Crystal	Symmetry	Case	Functional	Remark	Result
BaN6	Fddd	-	DFT-PBEsol	-	lowest optical phonon frequency at Γ (imaginary shown as negative) 51.00 cm-1; ⟨ε∞⟩ 3.067; direction-averaged n(0) 1.751
K6O2Te	#162	-	hybrid DFT (HSE06)	-	lowest optical phonon frequency at Γ (imaginary shown as negative) 25.02 cm-1
ordered Si0.25Ge0.75O2	#81	+2.4% (001) biaxial strain, out-of-plane dimension fixed	DFT-PBEsol	-	lowest optical phonon frequency at Γ (imaginary shown as negative) 39.22 cm-1
CTa2Zr	#65	-	PET-OMat-S (machine-learned potential)	-	lowest optical phonon frequency at Γ (imaginary shown as negative) 124.2 cm-1
CsRbSn2O3	R-3m	-0.8% biaxial strain in the (10-10) plane	DFT-PBEsol	-	lowest optical phonon frequency at Γ (imaginary shown as negative) 44.26 cm-1
WZ indium(III) phosphide	-	+1.5% strain applied along the [1-100] axis	Vashishta (force field)	-	lowest optical phonon frequency at Γ (imaginary shown as negative) 71.06 cm-1
Ta3W2	#166	-	DFT (r2SCAN)	-	lowest optical phonon frequency at Γ (imaginary shown as negative) 144.6 cm-1
MgCu2-type Co2La	-	-	DFT (r2SCAN)	-	lowest optical phonon frequency at Γ (imaginary shown as negative) 97.67 cm-1
ordered SrRu2GeAs0.5P0.5	#38	+2% (100) biaxial strain, out-of-plane dimension fixed	DFT-PBEsol	-	lowest optical phonon frequency at Γ (imaginary shown as negative) 103.0 cm-1
ZnO	F-43m	-1.2% uniaxial strain along [001]	PBEsol0	-	lowest optical phonon frequency at Γ (imaginary shown as negative) 403.0 cm-1
ordered GaAs0.25P0.25Sb0.5	#82	uniaxial [100] strain of +1.5%, laterally clamped	PET-OMAD-S (machine-learned potential)	-	lowest optical phonon frequency at Γ (imaginary shown as negative) 67.18 cm-1
Li2CdI4	P-42m	-	DFT (LDA)	-	lowest optical phonon frequency at Γ (imaginary shown as negative) 38.00 cm-1; ⟨ε∞⟩ 4.178; direction-averaged n(0) 2.044; refractive index difference ne − no -0.018
AgOY	#129	-	hybrid DFT (HSE06)	-	lowest optical phonon frequency at Γ (imaginary shown as negative) 45.54 cm-1
As2BaCrNi	#119	pressure: 8 GPa	DFT (r2SCAN)	doubtful	lowest optical phonon frequency at Γ (imaginary shown as negative) 107.1 cm-1
scandium digermanide	#63	ε_biax = +1% in the (001) plane	PET-OMat-S (machine-learned potential)	-	lowest optical phonon frequency at Γ (imaginary shown as negative) 84.35 cm-1
NiPdPt8	#83	ε_biax = -0.8% in the (001) plane	CHGNet 0.3.0 (machine-learned potential)	-	lowest optical phonon frequency at Γ (imaginary shown as negative) 52.15 cm-1